First-principles data

When Ir7Ni2 in P-31m (on the lattice of Co7Ni2) is calculated with MACE-MPA-0 (machine-learned potential), the G_VRH is 381.8 GPa, the Hill-averaged Young's modulus is 1024 GPa, the elastic tensor component C11 is 1692 GPa, the elastic tensor component C12 is 875.0 GPa, the elastic tensor component C13 is 743.1 GPa and the elastic tensor component C33 is 1574 GPa.
When Fe4Ni5 intermetallic in I4/mmm is calculated with MEAM (force field) (remark: doubtful: the cell is unstable against strain in DFT), the G_VRH is 74.44 GPa, the Hill-averaged Young's modulus is 195.8 GPa, the elastic tensor component C11 is 281.5 GPa, the elastic tensor component C12 is 104.2 GPa, the elastic tensor component C13 is 143.6 GPa and the elastic tensor component C33 is 245.1 GPa.
When FrKNaAs (francium potassium sodium arsenide) in P-3m1 is calculated with r2SCAN, the G_VRH is 6.47 GPa, the Hill-averaged Young's modulus is 15.46 GPa, the elastic tensor component C11 is 29.58 GPa, the elastic tensor component C12 is 8.11 GPa and the elastic tensor component C13 is 4.70 GPa.
We ran PET-OMAD-S (machine-learned potential) on In2Al2PSb3 in R3m and found that its G_VRH is 22.60 GPa, its Hill-averaged Young's modulus is 58.98 GPa, its elastic tensor component C11 is 83.51 GPa, its elastic tensor component C12 is 33.78 GPa, its elastic tensor component C13 is 30.61 GPa and its elastic tensor component C33 is 96.55 GPa.